Computed values

Task: estimate the MS1 result for a (101)-oriented surface of SrCuAsF (P4/nmm, No. 129) (11.0 Å thick film).
Answer: vacuum work function 2.7 eV

Q: What does HISS give for the neutral point defect v$_{C}$ (next to 3 Si and 1 Sn) in SnSi$_{5}$C$_{2}$Ge$_{4}$ (P1, No. 1) (24-atom simulation cell)?
A: The D(E) averaged from about 0.4 eV below to about 0.4 eV above E$_{F}$ is 0.125 states/eV per atom.

Task: estimate the MS-B86bl result for the point defect W$_{Mo}$ in intermetallic MoAl$_{5}$ (P6$_{3}$22, No. 182) (1 of 6 replaced).
Answer: D(E) averaged from about 0.4 eV below to about 0.4 eV above E$_{F}$ 0.191 states/eV per atom

Q: What does MACE-MPA-0 (machine-learned potential) give for Br2 Cl4 Cs2 Ir1 (I4/mmm, #139)?
A: The lowest q = 0 optical phonon frequency ν$_{opt}$ (minus sign if imaginary) is 30.89 cm-1.

Task: estimate the BEEF-vdW result for VWSiC$_{3}$ (Cm, No. 8).
Answer: D(E) averaged from about 0.4 eV below to about 0.4 eV above E$_{F}$ 0.446 states/eV per atom

Task: estimate the PET-OMAD-S (machine-learned potential) result for TlIn$_{3}$Cu$_{2}$Cl$_{4}$Br$_{4}$ (Amm2, No. 38) (remark: doubtful: the cell and its end members may not have kept one structure).
Answer: mixing enthalpy with respect to I4/mmm Tl$_{2}$CuCl$_{2}$Br$_{2}$ and I4/mmm In$_{2}$CuCl$_{2}$Br$_{2}$ -1.417 meV per atom

Task: estimate the optB88-vdW result for a (100)-oriented surface of intermetallic CaPt$_{2}$Ga$_{2}$ (I4/mmm, No. 139) (6.1 Å thick film) (remark: doubtful).
Answer: D(E) averaged from about 0.2 eV below to about 0.2 eV above E$_{F}$ 0.375 states/eV per atom

Q: What does PBEsol give for Co2NiAl3 (P3m1)?
A: The total magnetic moment per atom is 0.4 μB/atom.